Calculated properties

Crystal, Space group, Case, Method, Remark, Result
AlCu3Ni, "I4mm, no. 107", at 5 GPa, DFT-LDA, -, density of states within about 0.2 eV of the Fermi level 0.419 states/eV per atom
Ru5Mo, "Cmmm, no. 65", +2% biaxial strain in the (001) plane, r2SCAN-L, -, density of states within about 0.2 eV of the Fermi level 1.118 states/eV per atom
SnHgSe2, P4/mmm, -, DFT (PBEsol), -, density of states within about 0.2 eV of the Fermi level 0.248 states/eV per atom; mean Fermi velocity 8.350 10⁵ m/s
MnP-type NiGe, -, +1.2% shear strain between [100] and [001], DFT (r2SCAN), -, density of states within about 0.2 eV of the Fermi level 0.302 states/eV per atom; energy relative to the unstrained cell 0.699 meV/atom; shear stress 1.401 GPa
Al2TaC2, Immm, -, DFT (PBEsol), -, density of states within about 0.2 eV of the Fermi level 0.398 states/eV per atom; shear modulus (Hill average) 79.59 GPa; Young's modulus (Hill average) 209.0 GPa; Poisson's ratio (Hill average) 0.313; longitudinal speed of sound in a polycrystal 6.320 km/s; transverse speed of sound in a polycrystal 3.299 km/s
Nb2CSe2, "P-3m1, no. 164", -, optB88-vdW, -, density of states within about 0.2 eV of the Fermi level 0.225 states/eV per atom
Ru2B3, "P6_3/mmc, no. 194", -, WC, -, density of states within about 0.2 eV of the Fermi level 0.206 states/eV per atom
Al3Pt2, "P-3m1, no. 164", +1.5% shear strain between [0001] and [1-100], DFT (r2SCAN), -, density of states within about 0.2 eV of the Fermi level 0.165 states/eV per atom; energy relative to the unstrained cell 0.959 meV/atom; shear stress 1.309 GPa
SnHfWS6, P3m1, -, rMS-RPBEl, -, density of states within about 0.2 eV of the Fermi level 0.195 states/eV per atom
Mn2SiGe, P21, -, DFT (r2SCAN), -, density of states within about 0.2 eV of the Fermi level 0.355 states/eV per atom; spin polarisation near the Fermi level -30.08 %; largest spin moment on one atom 2.430 μB
As2Sb2Te3, "R-3m, no. 166", -, hybrid DFT (HSE06), doubtful, density of states within about 0.2 eV of the Fermi level 0.086 states/eV per atom
CoPtNi2Ag4, I4mm, -, PBEsol+SOC, -, "density of states within about 0.2 eV of the Fermi level 1.269 states/eV per atom; largest spin moment on one atom 1.811 μB; largest orbital moment on one atom, in size 0.136 μB"